| Compound | Case | Functional | Remark | Density of states within about 0.2 eV of the Fermi level [states/eV per atom] | Spin polarisation near the Fermi level [%] | Largest spin moment on one atom [μB] |
|---|---|---|---|---|---|---|
| α-chromium | (001) face, 9.8 Å thin film | vdW-DF2 | doubtful | 0.504 | 12.77 | 2.608 |